DFT results

[DFT-LDA] Au3Zn (P4/mmm): elastic stiffness c13 = 202.9 GPa, elastic stiffness c33 = 205.1 GPa, elastic stiffness c44 = 88.19 GPa, Poisson's ratio (Voigt–Reuss–Hill average) = 0.420, aggregate compressional wave velocity V_P = 3.799 km/s, polycrystalline transverse sound velocity = 1.412 km/s
[DFT-LDA] NbIrSi (F-43m), on the lattice of NbIrGe: calculated E_gap = 0.40 eV
[GGA-PBEsol] Ba2HFI2 (No. 115), under uniaxial strain of +0.8% in the [110] direction: lowest Γ-point phonon frequency excluding acoustic modes (imaginary reported as negative) = 64.11 cm⁻¹, relative permittivity ε_r (electronic contribution, averaged over directions) = 4.369, orientationally averaged refractive index in the long-wavelength limit = 2.090
[PET-OMat-S (machine-learned potential)] Nb3W2Mo (No. 10): volume = 17.1 Å³/atom
[r²SCANh] 2H-stannic sulfide (No. 164), +1.6% (10-10) biaxial strain: calculated lowest direct band-gap energy E_dir = 2.792 eV [measured: unstrained SnS2 (CdI2 type, P-3m1): smallest direct gap = 2.88 eV (single crystal, forbidden direct transitions, optical absorption)]
[r²SCAN] Mg4GeSe3S2 (No. 8): lowest Γ-point phonon frequency excluding acoustic modes (imaginary reported as negative) = -51.72 cm⁻¹, relative permittivity ε_r (electronic contribution, averaged over directions) = 9.400, orientationally averaged refractive index in the long-wavelength limit = 3.066
[MACE-MPA-0 (machine-learned potential)] Sr5SSe4 (No. 139), pressure: 4 GPa: volume = 28.3 Å³/atom
[vdW-DF2] W3Mo2C5 (No. 187): D(E) averaged from about 0.2 eV below to about 0.2 eV above E_F = 0.199 states/eV per atom
[GGA-PBEsol] Cd3STe2 (No. 5), fixed Hg3STe2 cell: D(E) averaged from about 0.2 eV below to about 0.2 eV above E_F = 0.030 states/eV per atom
[PET-MAD-S 1.6 (machine-learned potential)] MgSiN2 (magnesium silicon nitride) (No. 8): volume = 10.6 Å³/atom
[GGA-PBEsol] B2Al4P5As (P3m1): calculated E_gap = 0.45 eV
[HSE] PtPd2Li (No. 123): E_form = -0.37 eV per atom